Computed values

formula  system  theory  remark  shortest lattice parameter of the pseudocubic cell [angstrom]  bpc (apc ≤ bpc ≤ cpc) [angstrom]  longest cell edge in the pseudocubic setting [angstrom]
tetragonal P42/nmc phase of ZrO2 with Mg on 3.12% of the cation sublattice, 1.56% of O sites vacant for charge compensation and a further 1.56% vacant without compensation  stress-free, one quasi-random Zr31MgO62 cell  HSE06 hybrid DFT  not checked against measurements  5.071  5.071  5.183
tetragonal P42/nmc phase of HfO2 with sulfur on 1.56% of the anion sites  stress-free, Hf32O63S cell  DFT-LDA  not checked against measurements; the tetragonal cell is distorted, and is tetragonal only on average  5.036  5.046  5.150
Mg,Ta co-doped antipolar orthorhombic Pbca HfO2 with 3.12% Mg and 6.25% Ta on the cation sites  stress-free, one quasi-random Hf29Ta2MgO64 cell  DFT (PBEsol)  not checked against measurements  4.979  5.038  5.207
ZrO2:Al,H (P21/c monoclinic) with 6.25% cation-site Al and 3.12% anion-site H  stress-free, one quasi-random Zr30Al2O62H2 cell  DFT (PBEsol)  not checked against measurements  5.130  5.170  5.283
orthorhombic HfO2 (Pbcn, nonpolar) doped with 3.12 cation% Al and 1.56 anion% H  stress-free, one quasi-random Hf31AlO63H cell  r2SCAN+rVV10  not checked against measurements  4.897  5.186  5.695
antipolar orthorhombic (Pbca) HfO2 doped with 12.5 cat.% Sc, charge-compensated by oxygen vacancies on 3.12% of the O sites  clamped to the polar phase's (111) plane at -2% biaxial strain, in its own lowest orientation, one quasi-random Hf28Sc4O62 cell  r2SCAN meta-GGA  not checked against measurements  4.999  5.055  5.167
P21/c Hf0.25Zr0.75O2 with 6.25% of the cations replaced by Al, charge-balanced by O vacancies at 1.56% site concentration  stress-free, one quasi-random Zr23Hf7Al2O63 cell  DFT (PBEsol)  not checked against measurements  5.117  5.163  5.289
polar orthorhombic Hf0.5Zr0.5O2 (space group Pca2₁)  clamped to the polar phase's (011) plane at -3% biaxial strain, in its own lowest orientation, one quasi-random Hf16Zr16O64 cell  DFT (PBEsol)  not checked against measurements  5.050  5.050  5.085
polar orthorhombic (Pca21) ZrO2 with Lu on 6.25% of the cation sites and compensating vacancies on 1.56% of the O sites  clamped to the polar phase's (001) plane at 0% biaxial strain, in its own lowest orientation, one quasi-random Zr30Lu2O63 cell  DFT-LDA  not checked against measurements  5.026  5.054  5.215
HfO2:(La,Ta) in the polar Pca2₁ phase, on 6.25% and 6.25% of cation sites respectively  clamped to the polar phase's (001) plane at +2% biaxial strain, in its own lowest orientation, one quasi-random Hf28La2Ta2O64 cell  r2SCAN meta-GGA  not checked against measurements  5.018  5.171  5.379
tetragonal P42/nmc phase of Hf0.5Zr0.5O2 with Al (6.25% of cation sites) and Ti (3.12% of cation sites), charge-balanced by vacancies on 1.56% of the O sublattice  stress-free, one quasi-random Zr15Hf14Al2TiO63 cell  r2SCAN+rVV10  not checked against measurements; the tetragonal cell is distorted, and is tetragonal only on average  5.052  5.059  5.194
polar orthorhombic (Pca21) Hf0.5Zr0.5O2 with Sn on 6.25% of the cation sites  clamped to the polar phase's (111) plane at -2% biaxial strain, in its own lowest orientation, one quasi-random Hf15Zr15Sn2O64 cell  r2SCAN+rVV10  not checked against measurements  5.008  5.022  5.206
Y,Nb co-doped antipolar orthorhombic Pbca HfO2 with 6.25% Y and 6.25% Nb on the cation sites  clamped to the polar phase's (001) plane at -2% biaxial strain, in its own lowest orientation, one quasi-random Hf28Y2Nb2O64 cell  DFT (PBEsol)  not checked against measurements  4.929  5.131  5.229
tetragonal (P42/nmc) Hf0.5Zr0.5O2 with N on 3.12% of the anion sites and compensating vacancies on 1.56% of the O sites  clamped to the polar phase's (111) plane at 0% biaxial strain, in its own lowest orientation, one quasi-random Hf16Zr16O61N2 cell  r2SCAN meta-GGA  not checked against measurements; the tetragonal cell has distorted in this method  5.091  5.109  5.196
orthorhombic ZrO2 (space group Pbca, antipolar)  clamped to the polar phase's (011) plane at -1% biaxial strain, in its own lowest orientation  DFT-LDA  not checked against measurements  4.993  5.028  5.161
Al,Ta:Hf0.5Zr0.5O2, orthorhombic Pbcn, 6.25% Al + 6.25% Ta on cation sites  clamped to the polar phase's (001) plane at 0% biaxial strain, in its own lowest orientation, one quasi-random Hf14Zr14Al2Ta2O64 cell  r2SCAN meta-GGA  not checked against measurements  5.010  5.274  5.585